Calculations on the reaction O-AlCl2* + H2O2 → O-AlCl(OOH)* + HCl (co-reactant's ligand exchange; following O-H* + AlCl3 → O-AlCl2* + HCl; the grafted Al is bonded to one O and one OH of the surface) on α-cristobalite SiO2(101) with 4.9 single silanols per nm² (1.63 nm² cell) with r2SCAN+rVV10 (remark: charges from the smooth valence density) yield a QTAIM charge on the reacting Al atom at the transition state of 2.47 e, a QTAIM charge on the reacting Cl atom at the transition state of -0.70 e, a QTAIM charge on the reacting O atom at the transition state of -0.84 e and a QTAIM charge on the reacting H atom at the transition state of 0.66 e.
With r2SCAN+rVV10, we obtain for the etch step *AlCl + HCl(g) → *AlCl-Cl + H (on 1 N), where Cl is shared with Al (HCl splitting its H-Cl bond; once the site has reacted with 1 HCl) on bare AlN(10-10) (0.93 nm² cell) (remark: the molecule first splits at other atoms; the saddle covers only a later part of the step; charges from the smooth valence density) a q_Bader(reacting Al) at the TS of 2.40 e, a q_Bader(reacting N) at the TS of -2.03 e, a q_Bader(reacting Cl) at the TS of -0.84 e and a q_Bader(reacting H) at the TS of 0.41 e.